Sc₂SiGeO₇ (Imma) by rigid-ion Morse (force field) => volume 10 Å³/atom
MoAl₂ intermetallic (Cmcm), neutral interstitial oxygen, 36-atom host supercell by HSE06 => density of states within about 0.4 eV of the Fermi level 0.201 states/eV per atom
NbMo2 (Fd-3m) by HSE12s => volume 17 Å³/atom
W2Ga2Al7 (C2/m), (010) surface, 8.1 Å film by PBEsol => surface energy 1.4 J/m2